At the ab initio molecular dynamics (r2SCAN, at a learned potential's melting point) level, CsCaBi (P4/nmm) (remark: with its light atoms made heavier) shows an average atomic diffusion coefficient in the melt at the calculated melting point (AIMD) of 4.0 10⁻⁵ cm²/s.